First-principles data

V4MnZnK4O14 [P-4], temperature: 300; HSE06 (remark: without scattering by spins); largest eigenvalue of the κl tensor at 300 K (HSE06 + BTE): 0.92 W/(m·K); average isotopically pure lattice thermal conductivity at 300 K (BTE, HSE06): 0.77 W/(m·K); phonon thermal conductivity along a at 300 K from the BTE with HSE06 force constants: 0.92 W/(m·K); lattice contribution to the thermal conductivity along b at 300 K (Boltzmann transport, HSE06 hybrid functional): 0.92 W/(m·K); c-axis lattice thermal conductivity at 300 K from the Boltzmann transport equation with HSE06: 0.47 W/(m·K)
VLi6Se4Br3 [R3], temperature: 300; HSE06; largest eigenvalue of the κl tensor at 300 K (HSE06 + BTE): 2.21 W/(m·K); average isotopically pure lattice thermal conductivity at 300 K (BTE, HSE06): 2.21 W/(m·K); relative weight of four-phonon processes in the scattering of heat-conducting phonons at 300 K with the HSE06 hybrid functional: 25 %; Λ at κ_cum/κL = 0.5 (HSE06 phonon BTE, 300 K): 40.7 nm; phonon thermal conductivity along a at 300 K from the BTE with HSE06 force constants: 2.17 W/(m·K); lattice contribution to the thermal conductivity along b at 300 K (Boltzmann transport, HSE06 hybrid functional): 2.17 W/(m·K)
ZnCd2LaP3 [Cmcm], temperature: 300; HSE06; largest eigenvalue of the κl tensor at 300 K (HSE06 + BTE): 7.04 W/(m·K); average isotopically pure lattice thermal conductivity at 300 K (BTE, HSE06): 5.37 W/(m·K); proportion of heat-carrying phonon scattering due to 4-phonon interactions at 300 K (Peierls-Boltzmann equation, HSE06 hybrid functional): 7.7 %; Λ at κ_cum/κL = 0.5 (HSE06 phonon BTE, 300 K): 28.8 nm; phonon thermal conductivity along a at 300 K from the BTE with HSE06 force constants: 7.04 W/(m·K); lattice contribution to the thermal conductivity along b at 300 K (Boltzmann transport, HSE06 hybrid functional): 7.04 W/(m·K)
ReNbS4 [Pmma], temperature: 300; HSE06+D3; largest eigenvalue of the κl tensor at 300 K (HSE06 + BTE): 106.08 W/(m·K); average isotopically pure lattice thermal conductivity at 300 K (BTE, HSE06): 65.75 W/(m·K); proportion of heat-carrying phonon scattering due to 4-phonon interactions at 300 K (Peierls-Boltzmann equation, HSE06 hybrid functional): 2.9 %; Λ at κ_cum/κL = 0.5 (HSE06 phonon BTE, 300 K): 180.4 nm; phonon thermal conductivity along a at 300 K from the BTE with HSE06 force constants: 7.16 W/(m·K); lattice contribution to the thermal conductivity along b at 300 K (Boltzmann transport, HSE06 hybrid functional): 106.08 W/(m·K)
Na4Tl4Al6Si6O24BrF [R3]; HSE06; largest eigenvalue of the κl tensor at 300 K (HSE06 + BTE): 1.29 W/(m·K)
ZnSi2Se [R3m], temperature: 300, grain: 20; HSE06; largest eigenvalue of the κl tensor at 300 K (HSE06 + BTE): 24.56 W/(m·K); average isotopically pure lattice thermal conductivity at 300 K (BTE, HSE06): 23.86 W/(m·K); proportion of heat-carrying phonon scattering due to 4-phonon interactions at 300 K (Peierls-Boltzmann equation, HSE06 hybrid functional): 11.1 %; Λ at κ_cum/κL = 0.5 (HSE06 phonon BTE, 300 K): 86.8 nm; phonon thermal conductivity along a at 300 K from the BTE with HSE06 force constants: 24.56 W/(m·K); lattice contribution to the thermal conductivity along b at 300 K (Boltzmann transport, HSE06 hybrid functional): 24.56 W/(m·K)
Al2SiO5 [C2/c], temperature: 300; HSE06; largest eigenvalue of the κl tensor at 300 K (HSE06 + BTE): 22.06 W/(m·K); average isotopically pure lattice thermal conductivity at 300 K (BTE, HSE06): 19.93 W/(m·K); proportion of heat-carrying phonon scattering due to 4-phonon interactions at 300 K (Peierls-Boltzmann equation, HSE06 hybrid functional): 3.2 %; Λ at κ_cum/κL = 0.5 (HSE06 phonon BTE, 300 K): 42.5 nm; phonon thermal conductivity along a at 300 K from the BTE with HSE06 force constants: 20.39 W/(m·K); lattice contribution to the thermal conductivity along b at 300 K (Boltzmann transport, HSE06 hybrid functional): 20.19 W/(m·K); vs experiment: Al2SiO5 (sillimanite, Pnma): thermal conductivity 9.092 W/(m K) (298 K)
TiGe7O16 [Cmmm], temperature: 300; HSE06; largest eigenvalue of the κl tensor at 300 K (HSE06 + BTE): 43.75 W/(m·K); average isotopically pure lattice thermal conductivity at 300 K (BTE, HSE06): 29.68 W/(m·K); proportion of heat-carrying phonon scattering due to 4-phonon interactions at 300 K (Peierls-Boltzmann equation, HSE06 hybrid functional): 3.5 %; Λ at κ_cum/κL = 0.5 (HSE06 phonon BTE, 300 K): 54.4 nm; phonon thermal conductivity along a at 300 K from the BTE with HSE06 force constants: 21.97 W/(m·K); lattice contribution to the thermal conductivity along b at 300 K (Boltzmann transport, HSE06 hybrid functional): 20.31 W/(m·K)